Calculated properties

Q: What does r2SCAN give for the (130) surface of Tm3Pt2Ga9 in Immm?
A: The surface energy γ is 1.17 J/m^2.

Q: What does r2SCAN give for Ag9Cu3V4O16(0 2 1) surface in #1?
A: The surface energy γ is 0.45 J/m^2.

Q: What does r2SCAN+rVV10 give for CaMg2Zn12GeF32(1 1 -1) surface in #5?
A: The surface energy γ is 0.68 J/m^2.

Task: estimate the r2SCAN+rVV10 result for the (0001) surface of Sr3GaN3 in P63/m.
Answer: surface energy γ 0.72 J/m^2

Q: What does r2SCAN give for WCrCo2B2(0 0 1) surface in #31?
A: The surface energy γ is 3.45 J/m^2.

Q: What does r2SCAN+D4 give for the (0 1 -1) surface plane of (C16H17ONTe)(C16H17O2N) in #1?
A: The surface energy γ is 0.09 J/m^2.

Task: estimate the r2SCAN result for LiCa6LaTi8O24(1 0 1) surface in #6.
Answer: surface energy γ 1.24 J/m^2

Task: estimate the r2SCAN result for Ag4CrSn3Te8(02-21) surface in #166 (remark: perhaps lowered by a distortion).
Answer: surface energy γ 0.34 J/m^2

Task: estimate the r2SCAN result for Ta2WC3(10-12) surface in #187.
Answer: surface energy γ 2.83 J/m^2

Q: What does r2SCAN give for Li3Ga3N4(11-20) surface in #160?
A: The surface energy γ is 1.38 J/m^2.

Q: What does r2SCAN give for TiSi39C40(0 0 1) surface in #6 (remark: may be polar)?
A: The surface energy γ is 3.98 J/m^2.

Q: What does r2SCAN give for Ta4Rh9Pt7(1 2 -1) surface in #6?
A: The surface energy γ is 2.33 J/m^2.

Q: What does r2SCAN+rVV10 give for the (10-11) surface of Al2S3 in P31c (remark: perhaps lowered by a distortion)?
A: The surface energy γ is 0.86 J/m^2.

Task: estimate the r2SCAN+rVV10 result for Li2HgSn2F12(1 0 0) surface in #35.
Answer: surface energy γ 0.35 J/m^2

Task: estimate the r2SCAN result for BiCuBr4(1 -1 0) surface in #2.
Answer: surface energy γ 0.12 J/m^2

Task: estimate the r2SCAN result for TiMoN2(1 0 1) surface in #25.
Answer: surface energy γ 2.89 J/m^2

Task: estimate the r2SCAN result for PdSnTe(2 1 0) surface in #198.
Answer: surface energy γ 0.58 J/m^2

Q: What does r2SCAN give for the (130) surface of Ti4N5H in I4?
A: The surface energy γ is 1.34 J/m^2.

Q: What does r2SCAN give for MnTi3Te6(11-26) surface in #148?
A: The surface energy γ is 0.32 J/m^2.

Q: What does r2SCAN+rVV10 give for As2P2S7(1 0 -1) surface in #14?
A: The surface energy γ is 0.21 J/m^2.

Task: estimate the r2SCAN result for AgAuO2(1 1 0) surface in #14.
Answer: surface energy γ 1.03 J/m^2

Task: estimate the r2SCAN result for LaPt4In(1 0 0) surface in #216.
Answer: surface energy γ 1.49 J/m^2

Task: estimate the r2SCAN+rVV10 result for the (101) surface of ZnSiN2 in I-42d (remark: may be polar).
Answer: surface energy γ 3.12 J/m^2

Q: What does r2SCAN give for Na2Sr2(O2)3(2 1 1) surface in #199 (remark: may be polar)?
A: The surface energy γ is 0.74 J/m^2.